DFT results

| Crystal | Space group | Functional | Remark | net magnetization [μ_B/atom] |
|---|---|---|---|---|
| Ca2 Pd1 Se1 | R-3m | r²SCANh | - | 0.00 |
| Ti3Pt4C2 | R-3m | DFT-r2SCAN | - | 0.00 |
| Ac3 Al1 O6 | Cmc21 | DFT-HSE06 | - | 0.00 |
| Hf7 N8 Sr1 | Fm-3m | DFT-r2SCAN | - | 0.00 |
| C1 Hf3 O4 | R-3m | DFT-r2SCAN | - | 0.00 |
| As1 N1 Sr3 | Pnma | DFT-r2SCAN | - | 0.00 |
| Mg11 S16 Sc1 Zn4 | I4/mmm | DFT-PBEsol | - | 0.00 |
| La1 Se2 Tl1 | P63/mmc | DFT-r2SCAN | - | 0.00 |
| Ba1 Li1 Mg1 Mo1 O12 P2 Tl1 | P-3 | r²SCAN+rVV10 | - | 0.00 |
| B5 Hf2 Li1 Mg1 | P-3m1 | DFT-r2SCAN | - | 0.00 |
| CsAsF6 (cesium hexafluoroarsenate) | R-3m | DFT-r2SCAN | - | 0.00 |
| Sr2Ir3O9 | Cmcm | SCAN | - | 0.00 |
| SrLaAlO4 | C2/m | DFT-r2SCAN | - | 0.00 |
| Sr1 Zn12 | P6/mmm | DFT-r2SCAN | - | 0.00 |
| Ba16Hf15TeO48 | R3m | DFT-r2SCAN | - | 0.00 |
| V7Mn6Fe2 | I4/mmm | DFT-r2SCAN | - | 0.30 |
| ScSnF5·H2O | Cm | r²SCAN+rVV10 | - | 0.00 |
| Au2 Ca1 O4 Zr1 | P2/c | DFT-r2SCAN | - | 0.00 |
| Ca3 Sb2 Sn2 Te2 | P-3m1 | r²SCAN+rVV10 | - | 0.00 |
| Ba3 Sn1 Te4 | Cmm2 | DFT-HSE06 | - | 0.00 |
| La3InO6 | R-3 | DFT-r2SCAN | - | 0.00 |
| Ir3 O8 Rb2 | R-3m | DFT-r2SCAN | the magnetic order is undecided | 0.00 |
| Cu1 I1 Si1 Sr2 | P63/mmc | r²SCAN+rVV10 | - | 0.00 |
| Al6 Ba4 O14 | R3m | DFT-r2SCAN | - | 0.00 |
| Ge3 Sb2 Se6 | P3m1 | r²SCAN+D4 | - | 0.00 |
| CoMn2AuO6 | C2/m | r²SCAN+U | the magnetic order is undecided | 0.00 |
| BaZn3O4 | I-42m | r²SCAN+rVV10 | - | 0.00 |
| NaCaSnON | P63mc | r²SCAN+rVV10 | - | 0.00 |
| Pt2Sc2O7 | Fd-3m | DFT-r2SCAN | - | 0.00 |
| Y3SiN4F | I4/mcm | DFT-r2SCAN | - | 0.00 |
| Hg3 Mg8 Mo1 Te12 | P1 | r²SCAN+rVV10 | - | 0.00 |
| Ba1 O6 Sr1 Ta1 Y1 | Pc | DFT-r2SCAN | - | 0.00 |